| compound | system | functional | remark | thickness above which it is more stable than the rutile (P42/mnm) phase (at that phase's density) [nm] |
|---|---|---|---|---|
| free film of α-PbO2-type (Pbcn) TiO2 | water chemical potential of -1.0 eV referenced to the isolated H2O molecule at 0 K, from bulk and surface energies alone | LDA on r2SCAN+rVV10 geometries | the same calculation in r2SCAN+rVV10 missed its lab check; probably wrong, as the bulk phases come out in the wrong order; rough under about 2 nm | 0.92 |